DFT-LDA run on RuTiO4 (space group Cmmm) finished: magnetic moment = 0.14 Bohr magnetons per atom
vdW-DF-cx run on MoReSe4 (space group P-6m2) finished: magnetic moment = 0.09 Bohr magnetons per atom
PBE+U run on Cd2Cr4O9F2 (space group C2/m) finished: magnetic moment = 0.47 Bohr magnetons per atom
DFT (PBEsol) run on NbV3O8 (space group Pmmm), +3% shear strain between [100] and [010] finished: magnetic moment = 0.31 Bohr magnetons per atom